Relaxed structures from a DFT study of S on Ge's site next to S on Ge's site in Ge (Fd-3m)

They can include metastable forms and reference structures, such as a clean host or a free molecule. Learned potentials proposed many of the starting structures, and made any amorphous part.

A periodic cell (Ge254S2, charge +2), relaxed in HSE06:
256
Lattice="-11.372 11.372 11.372 11.372 -11.372 11.372 11.372 11.372 -11.372" pbc="T T T"
Ge 11.304 11.305 -8.593
Ge 9.923 9.923 -7.102
Ge 8.53 5.686 -5.686
Ge 14.212 5.682 -5.681
Ge 5.686 8.53 -5.686
Ge 11.371 8.527 -5.689
Ge 8.527 11.372 -5.689
Ge 5.682 14.212 -5.681
Ge 12.784 4.265 -4.256
Ge 9.948 7.107 -4.26
Ge 15.634 7.106 -4.264
Ge 7.107 9.949 -4.26
Ge 4.264 12.784 -4.256
Ge 7.105 15.634 -4.264
Ge 5.689 5.689 -2.853
Ge 8.51 2.845 -2.826
Ge 14.211 2.846 -2.842
Ge 11.36 5.688 -2.832
Ge 2.844 8.51 -2.826
Ge 8.529 8.529 -2.84
Ge 5.687 11.36 -2.832
Ge 2.846 14.211 -2.842
Ge 7.083 1.417 -1.396
Ge 12.793 1.422 -1.423
Ge 18.467 1.43 -1.425
Ge 4.261 4.262 -1.446
Ge 9.933 4.263 -1.403
Ge 15.633 4.268 -1.423
Ge 1.417 7.084 -1.396
Ge 7.103 7.103 -1.419
Ge 12.791 7.119 -1.432
Ge 4.263 9.933 -1.403
Ge 9.95 9.95 -1.424
Ge 1.421 12.793 -1.423
Ge 7.119 12.792 -1.432
Ge 4.268 15.633 -1.423
Ge 1.43 18.467 -1.425
Ge 8.526 0.004 0.004
Ge 14.211 0.009 0.009
Ge 11.374 2.845 -0.001
Ge 17.051 2.848 0.001
Ge 5.639 2.863 0.023
Ge 2.862 5.639 0.023
Ge 8.503 5.69 0.024
Ge 14.215 5.696 -0.008
Ge 0.004 8.527 0.004
Ge 5.69 8.503 0.024
Ge 11.372 8.531 -0.004
Ge 2.845 11.374 -0.001
Ge 8.53 11.372 -0.004
Ge 0.009 14.211 0.009
Ge 5.695 14.215 -0.008
Ge 2.848 17.051 0.001
Ge 4.187 1.342 1.342
Ge 1.342 4.187 1.342
Ge 7.083 -1.396 1.417
Ge 12.793 -1.423 1.422
Ge 18.467 -1.425 1.43
Ge 9.96 1.418 1.418
Ge 15.635 1.426 1.426
Ge 21.274 1.402 1.402
Ge 12.797 4.267 1.416
Ge 18.471 4.269 1.419
Ge -1.396 7.084 1.417
Ge 9.952 7.108 1.425
Ge 1.418 9.96 1.418
Ge 7.107 9.952 1.425
Ge -1.423 12.793 1.422
Ge 4.267 12.798 1.416
Ge 1.426 15.635 1.426
Ge -1.425 18.467 1.43
Ge 4.269 18.471 1.419
Ge 1.402 21.274 1.402
Ge 7.084 4.244 1.468
Ge 4.244 7.084 1.468
S 2.618 2.619 2.619
Ge 8.51 -2.826 2.845
Ge 14.211 -2.842 2.846
Ge 11.374 -0.001 2.845
Ge 17.051 0.001 2.848
Ge 8.553 2.846 2.846
Ge 14.214 2.845 2.845
Ge 19.883 2.838 2.838
Ge 11.38 5.688 2.838
Ge -2.826 8.51 2.845
Ge 2.845 8.553 2.846
Ge 8.556 8.556 2.837
Ge -0.001 11.374 2.845
Ge 5.688 11.38 2.838
Ge -2.842 14.211 2.846
Ge 2.845 14.214 2.845
Ge 0.001 17.051 2.848
Ge 2.837 19.884 2.838
Ge 5.639 0.023 2.863
Ge 0.023 5.639 2.863
Ge 5.765 5.765 2.921
Ge 1.342 1.342 4.187
Ge 7.084 1.468 4.245
Ge 1.468 7.084 4.245
Ge 12.784 -4.256 4.265
Ge 4.261 -1.446 4.262
Ge 9.933 -1.403 4.263
Ge 15.633 -1.423 4.268
Ge 12.797 1.416 4.267
Ge 18.471 1.419 4.269
Ge -1.446 4.262 4.262
Ge 9.968 4.27 4.27
Ge 15.637 4.263 4.263
Ge 12.8 7.106 4.26
Ge 7.174 7.174 4.329
Ge -1.403 9.933 4.263
Ge 4.27 9.968 4.27
Ge 9.967 9.967 4.268
Ge -4.256 12.784 4.264
Ge 1.416 12.798 4.267
Ge 7.106 12.8 4.26
Ge -1.423 15.633 4.268
Ge 4.263 15.637 4.263
Ge 1.419 18.471 4.269
S 4.487 4.488 4.489
Ge 2.862 0.023 5.64
Ge 0.023 2.863 5.64
Ge 8.53 -5.686 5.686
Ge 14.212 -5.681 5.682
Ge 5.689 -2.852 5.689
Ge 11.36 -2.832 5.688
Ge 8.503 0.024 5.69
Ge 14.215 -0.008 5.696
Ge 11.38 2.838 5.688
Ge -2.853 5.69 5.69
Ge 8.577 5.705 5.705
Ge 14.216 5.681 5.681
Ge -5.686 8.53 5.686
Ge 0.024 8.503 5.69
Ge 11.384 8.532 5.677
Ge 5.705 8.577 5.705
Ge -2.833 11.36 5.688
Ge 2.838 11.38 5.688
Ge 8.532 11.384 5.677
Ge -5.681 14.212 5.682
Ge -0.009 14.215 5.696
Ge 5.681 14.216 5.681
Ge 5.764 2.921 5.765
Ge 2.92 5.765 5.766
Ge 9.948 -4.26 7.107
Ge 15.634 -4.264 7.106
Ge 1.417 -1.396 7.084
Ge 7.103 -1.419 7.103
Ge 12.792 -1.432 7.119
Ge -1.396 1.417 7.084
Ge 9.952 1.424 7.108
Ge 4.244 1.468 7.085
Ge 1.468 4.245 7.085
Ge 12.8 4.26 7.106
Ge -1.419 7.103 7.103
Ge 9.982 7.125 7.125
Ge 15.641 7.098 7.098
Ge -4.26 9.949 7.107
Ge 1.424 9.952 7.108
Ge 7.125 9.982 7.125
Ge -1.432 12.792 7.119
Ge 4.26 12.8 7.106
Ge -4.264 15.634 7.106
Ge 7.098 15.641 7.098
Ge 7.174 4.328 7.175
Ge 4.328 7.175 7.175
Ge 5.686 -5.686 8.53
Ge 11.371 -5.689 8.527
Ge 2.844 -2.826 8.51
Ge 8.529 -2.84 8.529
Ge 0.004 0.004 8.527
Ge 5.69 0.024 8.504
Ge 11.372 -0.004 8.531
Ge -2.826 2.844 8.51
Ge -5.686 5.686 8.53
Ge 0.023 5.69 8.504
Ge 11.384 5.677 8.532
Ge -2.841 8.529 8.529
Ge 8.531 8.531 8.531
Ge 14.211 8.512 8.512
Ge -5.689 11.372 8.527
Ge -0.005 11.372 8.531
Ge 5.677 11.384 8.532
Ge 11.354 11.354 8.497
Ge 8.512 14.211 8.512
Ge 2.845 2.846 8.554
Ge 8.556 2.837 8.556
Ge 5.705 5.705 8.578
Ge 2.837 8.556 8.556
Ge 9.923 -7.102 9.923
Ge 7.107 -4.26 9.949
Ge 4.262 -1.403 9.933
Ge -1.403 4.263 9.934
Ge -4.261 7.107 9.949
Ge -7.102 9.924 9.923
Ge 9.948 9.948 9.948
Ge 9.95 -1.424 9.951
Ge 1.418 1.418 9.96
Ge 7.108 1.424 9.952
Ge 4.27 4.27 9.968
Ge 9.967 4.268 9.967
Ge 1.424 7.108 9.952
Ge 7.125 7.125 9.982
Ge -1.424 9.951 9.951
Ge 4.268 9.967 9.967
Ge 11.304 -8.593 11.305
Ge -8.594 11.305 11.305
Ge 8.527 -5.689 11.372
Ge 5.687 -2.832 11.36
Ge 2.845 -0.001 11.374
Ge 8.531 -0.004 11.372
Ge -0.001 2.845 11.374
Ge 5.688 2.838 11.38
Ge -2.833 5.688 11.36
Ge 2.838 5.688 11.38
Ge 8.532 5.677 11.385
Ge -5.689 8.527 11.372
Ge -0.005 8.531 11.372
Ge 5.677 8.532 11.385
Ge 11.354 8.497 11.354
Ge 8.497 11.354 11.354
Ge 4.264 -4.256 12.784
Ge 1.421 -1.423 12.793
Ge 7.119 -1.432 12.792
Ge -1.423 1.421 12.793
Ge 4.267 1.416 12.798
Ge -4.256 4.265 12.784
Ge 1.416 4.267 12.798
Ge 7.106 4.26 12.8
Ge -1.432 7.119 12.792
Ge 4.26 7.106 12.8
Ge 5.682 -5.681 14.212
Ge 2.846 -2.842 14.212
Ge 0.009 0.009 14.211
Ge 5.696 -0.009 14.215
Ge -2.842 2.846 14.211
Ge 2.845 2.845 14.214
Ge -5.681 5.682 14.212
Ge -0.009 5.696 14.215
Ge 5.681 5.681 14.216
Ge 8.512 8.512 14.211
Ge 7.105 -4.264 15.634
Ge 4.268 -1.423 15.633
Ge 1.426 1.426 15.635
Ge -1.423 4.268 15.633
Ge 4.263 4.263 15.637
Ge -4.264 7.106 15.634
Ge 7.098 7.098 15.641
Ge 2.848 0.001 17.051
Ge 0.001 2.848 17.051
Ge 1.43 -1.425 18.467
Ge -1.425 1.43 18.467
Ge 4.269 1.419 18.471
Ge 1.419 4.269 18.471
Ge 2.837 2.838 19.884
Ge 1.402 1.402 21.274

A periodic cell (Ge254S2, charge +2), relaxed in r2SCAN:
256
Lattice="-11.352 11.352 11.352 11.352 -11.352 11.352 11.352 11.352 -11.352" pbc="T T T"
Ge 11.284 11.284 -8.577
Ge 9.905 9.905 -7.089
Ge 8.515 5.676 -5.676
Ge 14.187 5.672 -5.671
Ge 5.676 8.515 -5.676
Ge 11.351 8.512 -5.679
Ge 8.512 11.352 -5.679
Ge 5.671 14.187 -5.671
Ge 9.931 7.095 -4.253
Ge 15.606 7.093 -4.256
Ge 7.094 9.931 -4.253
Ge 7.093 15.607 -4.256
Ge 12.761 4.257 -4.249
Ge 4.257 12.761 -4.249
Ge 8.495 2.84 -2.821
Ge 14.186 2.841 -2.837
Ge 5.679 5.679 -2.847
Ge 11.34 5.678 -2.828
Ge 2.839 8.495 -2.821
Ge 8.514 8.514 -2.836
Ge 5.677 11.34 -2.828
Ge 2.841 14.186 -2.837
Ge 7.072 1.414 -1.394
Ge 12.771 1.419 -1.42
Ge 18.434 1.427 -1.422
Ge 4.254 4.254 -1.443
Ge 9.916 4.255 -1.401
Ge 15.605 4.26 -1.42
Ge 1.414 7.072 -1.394
Ge 7.09 7.091 -1.417
Ge 12.769 7.107 -1.429
Ge 4.255 9.916 -1.401
Ge 9.933 9.933 -1.421
Ge 1.419 12.771 -1.42
Ge 7.106 12.769 -1.429
Ge 4.26 15.606 -1.42
Ge 1.427 18.434 -1.422
Ge 8.512 0.004 0.004
Ge 14.185 0.009 0.009
Ge 11.353 2.84 -0.001
Ge 17.021 2.843 0.001
Ge 5.63 2.857 0.022
Ge 2.857 5.63 0.022
Ge 8.489 5.681 0.023
Ge 14.19 5.686 -0.008
Ge 0.004 8.512 0.004
Ge 5.68 8.489 0.023
Ge 11.352 8.516 -0.004
Ge 2.84 11.354 -0.001
Ge 8.515 11.352 -0.004
Ge 0.009 14.186 0.009
Ge 5.685 14.19 -0.008
Ge 2.842 17.021 0.001
Ge 4.184 1.337 1.337
Ge 1.336 4.184 1.337
Ge 7.072 -1.394 1.414
Ge 12.771 -1.42 1.419
Ge 18.434 -1.422 1.427
Ge 9.942 1.416 1.416
Ge 15.608 1.424 1.424
Ge 21.237 1.4 1.4
Ge 12.775 4.26 1.414
Ge 18.438 4.262 1.417
Ge -1.395 7.072 1.414
Ge 9.934 7.095 1.422
Ge 1.415 9.942 1.416
Ge 7.095 9.935 1.422
Ge -1.421 12.771 1.419
Ge 4.259 12.775 1.414
Ge 1.424 15.608 1.424
Ge -1.423 18.434 1.427
Ge 4.261 18.439 1.417
Ge 1.4 21.237 1.4
Ge 7.072 4.238 1.465
Ge 4.237 7.072 1.464
S 2.616 2.617 2.617
Ge 8.495 -2.821 2.84
Ge 14.186 -2.837 2.841
Ge 11.354 -0.001 2.84
Ge 17.021 0.001 2.843
Ge 8.537 2.841 2.841
Ge 14.189 2.84 2.84
Ge 19.848 2.833 2.833
Ge 11.36 5.678 2.833
Ge -2.822 8.496 2.84
Ge 2.84 8.538 2.841
Ge 8.541 8.542 2.832
Ge -0.001 11.354 2.84
Ge 5.678 11.36 2.833
Ge -2.837 14.186 2.841
Ge 2.839 14.189 2.84
Ge 0.001 17.021 2.843
Ge 2.832 19.849 2.833
Ge 5.63 0.022 2.857
Ge 0.022 5.63 2.857
Ge 5.757 5.758 2.911
Ge 1.336 1.337 4.184
Ge 7.072 1.464 4.238
Ge 1.464 7.072 4.238
Ge 12.761 -4.249 4.257
Ge 4.254 -1.443 4.254
Ge 9.916 -1.401 4.255
Ge 15.605 -1.42 4.26
Ge 12.775 1.414 4.26
Ge 18.438 1.417 4.262
Ge -1.443 4.254 4.254
Ge 9.95 4.262 4.262
Ge 15.609 4.255 4.255
Ge 12.777 7.094 4.252
Ge 7.162 7.163 4.32
Ge -1.401 9.916 4.255
Ge 4.262 9.95 4.262
Ge 9.95 9.95 4.261
Ge -4.249 12.761 4.257
Ge 1.413 12.775 4.26
Ge 7.094 12.778 4.252
Ge -1.421 15.606 4.26
Ge 4.255 15.61 4.255
Ge 1.417 18.439 4.262
S 4.478 4.478 4.479
Ge 2.857 0.022 5.631
Ge 0.022 2.857 5.631
Ge 8.515 -5.676 5.676
Ge 14.187 -5.671 5.672
Ge 5.679 -2.847 5.679
Ge 11.34 -2.828 5.678
Ge 8.489 0.023 5.681
Ge 14.19 -0.008 5.686
Ge 11.36 2.833 5.678
Ge -2.848 5.679 5.679
Ge 8.561 5.695 5.695
Ge 14.19 5.671 5.671
Ge -5.676 8.515 5.676
Ge 0.022 8.489 5.681
Ge 11.364 8.517 5.667
Ge 5.695 8.562 5.695
Ge -2.828 11.34 5.678
Ge 2.833 11.36 5.678
Ge 8.517 11.364 5.667
Ge -5.671 14.187 5.672
Ge -0.009 14.19 5.686
Ge 5.671 14.191 5.671
Ge 5.757 2.911 5.758
Ge 2.91 5.758 5.758
Ge 9.931 -4.253 7.095
Ge 15.606 -4.256 7.093
Ge 1.414 -1.394 7.072
Ge 7.09 -1.417 7.091
Ge 12.769 -1.43 7.107
Ge -1.395 1.414 7.072
Ge 9.935 1.422 7.095
Ge 4.237 1.464 7.073
Ge 1.464 4.238 7.073
Ge 12.777 4.252 7.094
Ge -1.418 7.091 7.091
Ge 9.964 7.112 7.112
Ge 15.613 7.085 7.085
Ge -4.253 9.931 7.095
Ge 1.421 9.935 7.095
Ge 7.112 9.964 7.112
Ge -1.43 12.769 7.107
Ge 4.252 12.778 7.094
Ge -4.257 15.607 7.093
Ge 7.085 15.613 7.085
Ge 7.162 4.319 7.163
Ge 4.319 7.163 7.163
Ge 5.676 -5.676 8.515
Ge 11.351 -5.679 8.512
Ge 2.839 -2.821 8.496
Ge 8.514 -2.836 8.514
Ge 0.004 0.004 8.512
Ge 5.68 0.023 8.489
Ge 11.352 -0.004 8.516
Ge -2.822 2.84 8.496
Ge 2.84 2.841 8.538
Ge 8.541 2.832 8.542
Ge -5.676 5.676 8.515
Ge 0.022 5.681 8.489
Ge 11.364 5.667 8.517
Ge -2.836 8.514 8.514
Ge 2.832 8.542 8.542
Ge 8.516 8.516 8.516
Ge 14.185 8.497 8.497
Ge 11.334 11.335 8.483
Ge -5.679 11.352 8.512
Ge -0.005 11.352 8.516
Ge 5.667 11.364 8.517
Ge 8.496 14.186 8.497
Ge 5.695 5.695 8.562
Ge 9.905 -7.089 9.905
Ge 7.094 -4.253 9.931
Ge 4.255 -1.401 9.916
Ge 9.933 -1.421 9.933
Ge 1.415 1.416 9.943
Ge 7.095 1.422 9.935
Ge -1.401 4.255 9.916
Ge -4.253 7.095 9.931
Ge 1.421 7.095 9.935
Ge -7.089 9.905 9.905
Ge -1.422 9.933 9.933
Ge 9.931 9.931 9.931
Ge 4.262 4.262 9.95
Ge 9.95 4.261 9.95
Ge 7.112 7.112 9.964
Ge 4.261 9.95 9.95
Ge 11.284 -8.577 11.284
Ge 5.677 -2.828 11.34
Ge -2.828 5.678 11.34
Ge 11.334 8.483 11.335
Ge -8.577 11.284 11.284
Ge 8.482 11.335 11.335
Ge 8.512 -5.679 11.352
Ge 2.84 -0.001 11.354
Ge 8.515 -0.004 11.352
Ge -0.001 2.84 11.354
Ge 5.678 2.833 11.36
Ge 2.833 5.678 11.36
Ge 8.517 5.667 11.364
Ge -5.679 8.512 11.352
Ge -0.005 8.516 11.352
Ge 5.667 8.517 11.364
Ge 4.257 -4.249 12.761
Ge 1.419 -1.42 12.771
Ge 7.106 -1.43 12.769
Ge -1.421 1.419 12.771
Ge 4.259 1.414 12.775
Ge -4.249 4.257 12.761
Ge 1.413 4.26 12.775
Ge 7.094 4.252 12.778
Ge -1.43 7.107 12.769
Ge 4.252 7.094 12.778
Ge 5.671 -5.671 14.187
Ge 2.841 -2.837 14.186
Ge 0.009 0.009 14.186
Ge 5.685 -0.008 14.19
Ge -2.837 2.841 14.187
Ge 2.839 2.84 14.189
Ge -5.671 5.672 14.187
Ge -0.009 5.686 14.19
Ge 5.671 5.671 14.191
Ge 8.496 8.497 14.186
Ge 7.093 -4.256 15.607
Ge 4.26 -1.42 15.606
Ge 1.424 1.424 15.608
Ge -1.421 4.26 15.606
Ge 4.255 4.255 15.61
Ge -4.257 7.093 15.607
Ge 7.085 7.085 15.613
Ge 2.842 0.001 17.021
Ge 0.001 2.843 17.021
Ge 1.427 -1.422 18.434
Ge -1.423 1.427 18.434
Ge 4.261 1.417 18.439
Ge 1.416 4.262 18.439
Ge 2.832 2.833 19.849
Ge 1.4 1.4 21.237
